Computed values

We ran rev-vdW-DF2 on the band of the Si-N stretch of NH2 bonded to Si (mixed with the motion of the slab's own bonds; 2 modes per cell) at the reacting site before the step N-H* + SiMe2(NMe2)2 → N-SiMe(NMe2)2* + CH4 on NH₂/NH-terminated β-Si₃N₄(0001) (6.0 NH₂ nm⁻², 6.0 NH nm⁻²) (1.5 nm² cell) and found that its average length of the stretching bonds is 1.741 Å.
When the band of the symmetric C-H stretch of CH2 bonded to two C (one mode per cell) at the reacting site after the step O-H* + Si(nPr)(OMe)3 → O-Si(nPr)(OMe)2* + MeOH on (101) surface of α-cristobalite SiO₂ with 4.9 Q³ silanols/nm² (1.6 nm² cell) is calculated with rev-vdW-DF2 (remark: the product may have lower forms), the average length of the stretching bonds is 1.104 Å.
We ran GGA-PBEsol on the band of the Si-Si stretch of SiH3 bonded to Si (mixed with the motion of the slab's own bonds; one mode per cell) at the reacting site after the step Si2H6(g) → SiH3* + SiH3* (at the two atoms of one dimer (bare Si and bare Ge)) on Si(001)-(2×1):H surface (termination intact outside the sites involved) (2.4 nm² cell) (remark: the product may have lower forms) and found that its average length of the stretching bonds is 2.349 Å.
We ran rev-vdW-DF2 on the band of the Al-O stretch of OH bonded to two Al (3 modes per cell) at the reacting site after the step O-H* + Hf(MeCp)2Me(OMe) → O-Hf(MeCp)2(OMe)* + CH4 on hydroxylated (0001) surface of α-Al₂O₃ at a bridging OH coverage of 15.3 nm⁻² (1.4 nm² cell) (remark: the product may have lower forms) and found that its average length of the stretching bonds is 1.800 Å.
We ran GGA-PBEsol on the band of the O-H stretch of weakly hydrogen-bonded OH bonded to two Hf (one mode per cell) at the reacting site after the step O-H* + HfI4 → O-HfI3* + HI on hydroxylated m-HfO₂(1̄11) with 2.3 terminal and 2.3 bridging OH groups per nm² (1.3 nm² cell) (remark: the product may have lower forms) and found that its average length of the stretching bonds is 0.988 Å.